NaCl-type GaN: calculated and measured properties

Bulk modulus. Calculations give 250.6 GPa with HSE, 246.6 GPa with PET-OMAD-S (machine-learned potential), 217.1 GPa with PBE+D3, 249.9 GPa with LDA, 239.2 GPa with WC, 207.8 GPa with GGA-PBE, 208.8 GPa with PET-OMat-S (machine-learned potential), 231.7 GPa with GGA-PBEsol, 244 GPa with r²SCAN, 139.8 GPa with vdW-DF2, 184.4 GPa with LAK, 114.5 GPa with GFN1-xTB (tight binding), 246.5 GPa with MS2 and 202.2 GPa with MACE-MPA-0 (machine-learned potential). Measurements give 208 GPa (NaCl type, bulk material, high-pressure phase, high-pressure X-ray diffraction).